First-principles data

Calculations on Cs2PdRh2S4 (Fmmm) with r²SCAN+rVV10 yield an electron effective mass along a of 0.71 m_e and an electron effective mass along the b axis of 29 m_e.

With r²SCAN, we obtain for Te2SO4F6 (P212121) an electron effective mass along the b axis of 3.6 m_e, an electron effective mass along a of 4.5 m_e and a m_e*[001] of 14 m_e.

With r²SCAN+rVV10, we obtain for Br2 Se2 Th1 (C2/m) an effective mass of electrons in the [10−1] direction of 0.24 m_e, an effective mass of electrons in the [101] direction of 2.7 m_e and an electron effective mass along the b axis of 6.8 m_e.

With r²SCAN, we obtain for O12 Sc6 Tc1 (R-3) an ab-plane effective electron mass of 8.2 m_e and a m_e*[001] of 6.2 m_e.

Calculations on Ag1 Cl4 Li1 Sr1 (Imma) with r²SCAN+rVV10 yield an electron effective mass along the b axis of 0.37 m_e, a m_e*[001] of 0.57 m_e and an electron effective mass along a of 0.63 m_e.

Calculations on Cr1 Pa1 Se4 (C2/c) with r²SCAN yield an electron effective mass at 14° from [101] of 0.95 m_e, an electron effective mass at 3° from [10−1] of 2.1 m_e and an electron effective mass along the b axis of 5.1 m_e.

Calculations on NdErO2(CN2) (P3m1) with r²SCAN yield an ab-plane effective electron mass of 0.67 m_e and a m_e*[001] of 1.3 m_e.

With r²SCAN+rVV10, we obtain for C13H8BrNO3S (P-1) a m_e* (22° from [100]) of 1.6 m_e, a m_e* at 10° from the ab-plane normal of 6.9 m_e and an electron effective mass at 7° from [1−10] of 11 m_e.

With r²SCAN, we obtain for O7 Ra1 Sr1 Ta2 (Immm) an electron effective mass along the b axis of 0.33 m_e and an electron effective mass along a of 0.34 m_e.

Calculations on Cu1 I6 Np1 (C2/m) with r²SCAN+rVV10 yield an effective mass of electrons in the [101] direction of 1.4 m_e, an electron effective mass along the b axis of 17 m_e and an effective mass of electrons in the [10−1] direction of 26 m_e.

Calculations on Sr3CoInO6 (R-3c) with r²SCAN+U yield an ab-plane effective electron mass of 14 m_e and a m_e*[001] of 9.3 m_e.

With r²SCAN+rVV10, we obtain for Br2 C1 La2 (R-3m) an ab-plane effective electron mass of 0.49 m_e.

With r²SCAN+rVV10, we obtain for RbICl2 (rubidium dichloroiodide) (R-3m) an ab-plane effective electron mass of 2.5 m_e and a m_e*[001] of 0.57 m_e.

With r²SCAN, we obtain for Ag1 C2 O6 Tl2 (C2/m) an electron effective mass along the b axis of 0.19 m_e and a m_e* at 15° from the ab-plane normal of 14 m_e.

With r²SCAN+rVV10, we obtain for Li2TlScCl6 (R-3) an ab-plane effective electron mass of 3.0 m_e and a m_e*[001] of 2.4 m_e.

With r²SCAN+U, we obtain for RaSr2CoO5 (I4/mcm) an ab-plane effective electron mass of 5.9 m_e.

With r²SCAN+rVV10, we obtain for Li3 Pu2 Sc1 Te6 (C2/m) a m_e* (3° from [100]) of 7.8 m_e.

With r²SCAN+rVV10, we obtain for Mn1 Rb1 Se2 Tl1 (C2/m) a m_e*[001] of 0.45 m_e, an electron effective mass along the b axis of 0.45 m_e and an effective electron mass along a* of 24 m_e.

With r²SCAN, we obtain for Co3S4 (tricobalt tetrasulfide) (C2/m) an electron effective mass along the b axis of 1.1 m_e, a m_e* at 22° from the ab-plane normal of 1.2 m_e and an electron effective mass at 4° from [10−1] of 2.4 m_e.

With r²SCAN, we obtain for K3 O9 Pu2 Sc1 (P-3m1) an ab-plane effective electron mass of 7.6 m_e and a m_e*[001] of 22 m_e.

With r²SCAN+rVV10, we obtain for Am1 Cr1 O6 (C2) an electron effective mass at 6° from [10−1] of 2.2 m_e and an electron effective mass at 5° from [101] of 5.2 m_e.

Calculations on Cl6 Ge1 Li2 Mn1 (R3) with r²SCAN+U yield an ab-plane effective electron mass of 3.5 m_e and a m_e*[001] of 2.3 m_e.

Calculations on As1 Cd1 Cl1 Se2 (C2/m) with r²SCAN+rVV10 yield an electron effective mass along the b axis of 0.14 m_e, an electron effective mass m_e* at 2° from c of 0.63 m_e and an electron eff. mass (2° off the (100) normal) of 2.2 m_e.

With r²SCAN, we obtain for Li1 Nd3 S7 Si1 (P63) an ab-plane effective electron mass of 1.1 m_e and a m_e*[001] of 0.57 m_e.